Computed values

According to RPBE, diffusion of the pair of substitutional Cu and a vacancy on N sites along the Σ13 (510)[001] symmetric tilt grain boundary in rock-salt TiN (remark: not checked against measurements) has a defect segregation energy with respect to bulk TiN (negative = bound) of -3.70 eV.